Calculated properties

Al3Sc (Pm-3m), free-standing 2.03 nm diameter [110] nanowire, 110 atoms per repeat, as Al82Sc28 / r²SCAN (remark: a slightly lower magnetic state may exist) / density of states at the Fermi level: 0.537 states/(eV atom)
trigonal ditantalum nitride (#164), freestanding 0.98-nm-thick (0001)-oriented thin film, 6 atomic layers, both faces Ta-terminated and cut 1.26 Å above the next N layer / r²SCAN / density of states at the Fermi level: 0.373 states/(eV atom)
NiAl (Pm-3m), randomly placed Mg atoms on Al sites, 25.0 per 100 lattice sites, or 50% of the Al sites / PBEsol / density of states at the Fermi level: 0.50 states/(eV atom)
Ir (Fm-3m), randomly placed Hf atoms on Ir sites, 12.0 per 100 lattice sites / PBEsol / density of states at the Fermi level: 0.83 states/(eV atom)
orthorhombic nickel monosilicide (#62), freestanding 1.28-nm-thick (100)-oriented thin film, 20 atomic layers, both faces Si-terminated and cut 0.87 Å above the next Ni layer, with 5.4 Cl atoms/nm² adsorbed in an ordered layer on the top face / RPBE on rescaled r²SCAN geometries / density of states at the Fermi level (per atom of the conductor): 0.423 states/(eV atom)
cubic triniobium aluminide (#223), freestanding 0.2-nm-thick (100)-oriented thin film, 1 atomic layer, both faces Al/Nb-terminated / RPBE on rescaled r²SCAN geometries (remark: functionals differ widely on its moments) / density of states at the Fermi level: 1.42 states/(eV atom)
cubic tantalum monocarbide (#225), freestanding 2.97-nm-thick (111)-oriented thin film, 23 atomic layers, both faces Ta-terminated / PBEsol + non-self-consistent spin-orbit coupling on rescaled r²SCAN geometries / density of states at the Fermi level: 0.359 states/(eV atom)
cubic ruthenium aluminide (#221), niobium atoms randomly occupying aluminum lattice sites, 6.1 per 100 lattice sites, or 12% of the Al sites / PBEsol / density of states at the Fermi level: 0.74 states/(eV atom)
TaN (Fm-3m), free-standing 1.14 nm thick (111) film, 9 atomic layers, both faces Ta-terminated / RPBE on rescaled r²SCAN geometries / density of states at the Fermi level: 0.457 states/(eV atom)
cubic IrAl (#221), free-standing [111] NW (diameter 2 nm), 122 atoms per repeat, as Al61Ir61 / r²SCAN / density of states at the Fermi level: 0.191 states/(eV atom)
Al (Fm-3m), randomly placed Mg atoms on Al sites, 5.8 per 100 lattice sites / LDA on PBEsol geometries / density of states at the Fermi level: 0.40 states/(eV atom)
cubic ruthenium monosilicide (#221), freestanding 3.06-nm-thick (100)-oriented thin film, 21 atomic layers, both faces Si-terminated / PBEsol on rescaled r²SCAN geometries / density of states at the Fermi level: 0.266 states/(eV atom)
tetragonal copper dialuminide (#140), freestanding 1.12-nm-thick (101)-oriented thin film, 18 atomic layers, both faces Al-terminated and cut 0.34 Å above the next Cu layer, with 4.3 F atoms/nm² adsorbed in an ordered layer on the top face / r²SCAN / density of states at the Fermi level (per atom of the conductor): 0.288 states/(eV atom)
PtAl2 (Fm-3m), free-standing 1.88 nm thick (110) film, 9 atomic layers / RPBE on rescaled r²SCAN geometries / density of states at the Fermi level: 0.428 states/(eV atom)
cubic nickel (#225), free-standing [100] NW (diameter 0.73 nm), 14 atoms per repeat / PBEsol (remark: a lower magnetic state may have been missed) / density of states at the Fermi level: 2.02 states/(eV atom)
tetragonal Os2Al3 (#139), freestanding 2.12-nm-thick (001)-oriented thin film, 15 atomic layers, both faces Al-terminated and cut 1.26 Å above the next Os layer / PBEsol on rescaled r²SCAN geometries / density of states at the Fermi level: 0.275 states/(eV atom)
ScAl (Pm-3m), antisite disorder, long-range order parameter 0.00, where 1 is ordered and 0 random, begun with parallel moments / LDA on PBEsol geometries (remark: the lattice partly rebuilt itself on relaxing; a cell changed shape, which a film might not allow; relaxed without spin) / density of states at the Fermi level: 0.92 states/(eV atom) / energy above the perfect crystal: 0.214 eV/atom
cubic trinickel aluminide (#221), random distribution of nickel vacancies, 2.9 per 100 lattice sites, or 4% of the Ni sites, begun with parallel moments / r²SCAN on PBEsol geometries (remark: any ferromagnetism of this host is weak, and may not be real; this functional tends to overestimate metals' moments) / density of states at the Fermi level: 0.58 states/(eV atom)
amorphous phase of Ru24Ta36N40, melt-quenched / PBEsol (remark: not fully relaxed; a learned potential made the glass) / density of states at the Fermi level: 0.40 states/(eV atom)
Al3Hf (I4/mmm), free-standing 0.66 nm thick (001) film, D022 structure, 3 atomic layers, both faces Al-terminated / r²SCAN / density of states at the Fermi level: 0.489 states/(eV atom)
tetragonal diplatinum silicide (#139), free-standing [110] NW (diameter 0.92 nm), 24 atoms per repeat, as Pt16Si8 / r²SCAN / density of states at the Fermi level (broadened, with the Fermi level inside its gap): 0.127 states/(eV atom)
hexagonal ruthenium metal (#194), molybdenum atoms randomly occupying ruthenium lattice sites, 3.1 per 100 lattice sites / PBEsol / density of states at the Fermi level: 0.83 states/(eV atom)
orthorhombic titanium disilicide (#70), freestanding 0.62-nm-thick (010)-oriented thin film, with a the shortest axis and c the longest, 9 atomic layers, both faces Si-terminated and cut 0.72 Å above the next Ti layer, with 4.9 H atoms/nm² adsorbed in an ordered layer on the top face / PBEsol on rescaled r²SCAN geometries / density of states at the Fermi level (per atom of the conductor): 0.412 states/(eV atom)
amorphous Al2La, melt-quenched / PBEsol (remark: a learned potential made the glass) / density of states at the Fermi level: 0.65 states/(eV atom) / energy above the Fd-3m crystal: 0.234 eV/atom